First-principles data

As on the N site in wurtzite gallium nitride (charge +1, spin 1/2, about C1 symmetry, nucleus: Ga with 3 N at 1.90 to 1.91 Å and 1 As at 2.36 Å, 2.36 Å from the atom with the most spin) was studied in PBEsol on HSE06 geometries, where its ⁶⁹Ga quadrupole coupling constant equals 38.7 MHz and its Voronoi spin population of the atom equals 0.053 electrons.

Cu on Ga's site in β-Ga2O3 (C2/m) (charge 0, spin 1, on the Ga site with 6 O at a mean 2.00 Å, about Cs symmetry, nucleus: Ga with 4 O at 1.83 to 1.87 Å, 3.28 Å from the atom with the most spin) was studied in PBEsol on HSE06 geometries, where its ⁶⁹Ga quadrupole coupling constant equals 15.3 MHz and its Voronoi spin population of the atom equals 0.001 electrons.